First-principles data

## orthorhombic LaCoC2 in Amm2
vdW-DF2 results
average DOS within approximately ±0.2 eV of the Fermi level: 0.388 states/eV per atom
average band velocity magnitude at EF: 1.987 10⁵ m/s
directionally averaged bare plasma frequency: 1.764 eV
(ρλ)_avg over directions: 35.29 10⁻¹⁶ Ω m²